First-principles data

* CaSb2O4 in P42/mbc: hybrid DFT (HSE06) theoretical least direct gap 3.61 eV, theoretical band gap with spin-orbit coupling 3.58 eV, theoretical least direct gap with spin-orbit coupling 3.58 eV
* Ru$_{4}$Hf$_{3}$P$_{4}$ in Immm, #71: DFT (r2SCAN) permittivity at 633 nm (ε1) 6.4, permittivity at 633 nm (ε2) 21